Computed values

[r²SCAN+rVV10] Cd3Te2S (P3m1): E_f = -0.56 eV per atom
[r2SCAN] BiMg2InO6 (R3): net spin moment = 0.00 Bohr magnetons per atom
[r2SCAN] LaMoO4 (C2/c), (010) surface: E_surf = 0.72 J m-2
[r2SCAN] (0001)-oriented HfMn6Sn6 surface (P6/mmm): work function Φ = 4.60 eV